DFT results

r2SCAN+rVV10 gives a freestanding HfO$_{2}$ membrane with (001) faces and 6 cation layers, derived from the tetragonal P42/nmc polymorph (hkl in the 3.6 × 3.6 × 5.2 Å cell setting, NH-for-O substitution at 2 per 25 Å² on each face) (remark: not checked against measurements; it may have no barrier to the lower form; sensitive to the arrangement of H; only metastable; the k-mesh can miss a band edge) an EA (bulk band edge, mean of both faces) of 1.28 eV.
one-shot HSE06 on r2SCAN+rVV10 orbitals and geometries gives a free-standing (110) film of 8 cation layers cut from polar orthorhombic (Pca21) ZrO2 (polar axis c, with 3 × (O replaced by 2 F) on each face per 37 Å² cell) (remark: not checked against measurements; it may have no barrier to the lower form; only metastable; the k-mesh can miss a band edge) an electron affinity (E$_{vac}$ − bulk E$_{C}$), higher-E$_{vac}$ face of 4.77 eV and an E$_{ea}$ relative to the bulk conduction-band edge (face with the lower vacuum energy) of 4.65 eV.